* tetragonal copper aluminum germanide (Cu6AlGe) (P4/mmm), in the Cu6InGe lattice: rMS-RPBEl computed E_gap 0.00 eV